Simulation summary

[HSE] intermetallic TaV5W6, slab cut parallel to the (001) plane, around 13 Å thick, {110} surface in the parent cubic setting: work function = 4.94 eV
[HSE] intermetallic Mg14InGa [No. 123] (remark: doubtful): density of states within about 0.4 eV of the Fermi level = 0.329 states/eV per atom
[HSE] HfNbCN [No. 156], (11-20) surface, film 4.7 angstroms in thickness: work function = 3.81 eV
[HSE] Ta7Mo, (100) film, about 9 Å thick ({110} on the underlying cubic axes): calculated band gap = 0.00 eV
[HSE03] Mg3IrAu2 [P4/mmm], (110) surface, 8.8 Å film (remark: doubtful: it includes the strain energy of another functional's geometry): surface energy = 1.25 J/m²
[HSE] Hf2N2Se [No. 194], nitrogen-site silicon, 1/16 substitution: lattice constant a = 3.673 Å, lattice constant c = 13.17 Å, mean distance from the doped site to its 4 nearest neighbours = 2.507 Å, change in volume per atom = 3.252 %
[HSE] copper silver bismuth oxide (CuAg3Bi2O8) [No. 2] (remark: doubtful: it includes the strain energy of another functional's geometry): energy of mixing from Cu2BiO4 and Ag2BiO4 in the I41/a structure = 18.42 meV/atom
[GGA-PBEsol] lanthanum yttrium gold silicide (LaYAuSi3) [No. 69], neutral silicon interstitial, periodic cell with 24 atoms: density of states within about 0.4 eV of the Fermi level = 0.333 states/eV per atom
[BEEF-vdW] Ta4GeSi [No. 124]: calculated band gap = 0.00 eV
[optB88-vdW] ZrIrGa5 [P4/mmm], Ge substituting for Ga (12-fold site), 1 in 20: density of states within about 0.4 eV of the Fermi level = 0.398 states/eV per atom
[r²SCAN] strontium tantalum oxide (Sr3Ta2O7) [No. 139], tantalum-site bismuth, 1/4 substitution: substitution energy = 4.53 eV
[r²SCAN] stannite Cu2ZnSnSe4, tin-site iridium, 1/4 substitution: substitution energy = 2.04 eV
[GGA-PBEsol] strontium calcium chromium oxide (SrCaCr2O8) [No. 119], (100) surface, film 11.1 angstroms in thickness: ionization potential = 7.28 eV
[PET-OMat-S (machine-learned potential)] sodium gold antimonide (Na2AuSb) [No. 63], antimony-site arsenic, 1/8 substitution: substitution energy = -0.07 eV
[HSE] Sc6GeTe2S3 [No. 5]: density of states within about 0.4 eV of the Fermi level = 0.372 states/eV per atom, energy of mixing from Sc6GeS5 and Sc6GeTe5 in the C2/m structure = 70.25 meV/atom
[r²SCAN] barium manganese tungsten oxide (Ba3Mn2WO9) [No. 164], manganese-site platinum, 1/4 substitution: lattice constant a = 5.719 Å, lattice constant c = 7.040 Å, mean distance from the doped site to its 6 nearest neighbours = 2.058 Å, change in volume per atom = 1.659 %
[LDA] sodium copper chromium telluride (Na2Cu2CrTe4) [No. 12], (010) surface, film 4.0 angstroms in thickness (remark: doubtful: it includes the strain energy of another functional's geometry): surface energy = 0.48 J/m²
[r²SCAN] HInO2 [No. 198], neutral hydrogen-site vacancy, periodic cell with 64 atoms: net spin moment of the cell = 1 μB, largest spin moment on one atom = 0.552 μB
[PET-OMat-S (machine-learned potential)] Ir2SbAsS2 [No. 4]: volume = 17.9 Å³ per atom
[LAK] Sc3RhGaAl2Sn2 [No. 38]: density of states within about 0.4 eV of the Fermi level = 0.340 states/eV per atom
[r2SCAN+D3(BJ)] zinc bismuth oxide (ZnBi2O6) [No. 162], (11-20) surface, film 8.2 angstroms in thickness: ionization potential = 7.99 eV
[WC] Pd2Cu2In [C2/m]: density of states within about 0.4 eV of the Fermi level = 0.365 states/eV per atom
[r²SCAN] sodium molybdenum chloride (Na3MoCl6) [No. 163], molybdenum-site vanadium, 1/4 substitution: net spin moment of the cell = 11 μB, largest spin moment on one atom = 2.292 μB
[r2SCAN+SOC] ζ′-Au5Sn, tin-site scandium, 1/4 substitution: density of states within about 0.4 eV of the Fermi level = 0.303 states/eV per atom